Calculated properties

[HSE] Rh2 Sn2 Sr1 (space group I4/mmm), (101) face, 8.2 Å film: density of electronic states g(E) within roughly 0.2 eV on either side of the Fermi level = 0.339 states/eV per atom
[r²SCAN] C3 O1 Zr4 (space group Cmmm): Debye characteristic temperature from elastic data = 692.7 K
[r²SCAN] C2 Co1 La1 (space group P41): calculated HOMO-LUMO gap = 0.050 eV
[DFT-LDA] Au2 Ba1 La1 Zn2 (space group P-3m1), gallium-for-zinc substitution, 12.5% Ga: density of electronic states g(E) within roughly 0.4 eV on either side of the Fermi level = 0.727 states/eV per atom
[HSE06+D3] ordered In0.5Ga0.5Se (space group Pmm2): volume = 27.7 Å^3/atom
[r2SCAN+D3(BJ)-ATM] N5 Nb1 Ti3 Zr1 (space group R3m), neutral missing nitrogen atom (site 2 of 5), 40-atom cell, from the pure elements (remark: doubtful: it includes the strain energy of another functional's geometry): ΔEf = 3.15 eV
[MACE-MPA-0 (machine-learned potential)] ordered In0.8Al0.2P0.2Sb0.8 (space group Imm2), (100) face, 8.9 Å film: surface formation energy = 0.37 J m⁻²
[optPBE-vdW] C5 Si4 W1 (space group R3m), tin-for-silicon substitution (site 4 of 4), 1 in 16 (remark: doubtful: the cells may differ in a second way, such as a distortion that only some of them made, so their differences needn't come from the stated change): density of electronic states g(E) within roughly 0.4 eV on either side of the Fermi level = 0.232 states/eV per atom